tetragonal CaPt3P (101) (P4/nmm) was studied in r2SCAN meta-GGA, where its surface formation energy equals 1.27 J/m^2.